Calculations on PbSnI4 in P2/m with PBE+D3(BJ) yield a formation energy per atom of -0.89 eV atom⁻¹.

With PET-OMat-S (machine-learned potential), we obtain for Hf2TiCN2 in Imm2 a formation energy per atom of -1.54 eV atom⁻¹.

Calculations on Cu2CdSn in P-6m2 with DFT (PBEsol) (remark: doubtful: it includes the strain energy of another functional's geometry) yield a formation energy per atom of 0.09 eV atom⁻¹.

Calculations on MgZnLa4O8 in Cmmm with PBE+D3(BJ) (remark: doubtful: it includes the strain energy of another functional's geometry) yield a formation energy per atom of -2.95 eV atom⁻¹.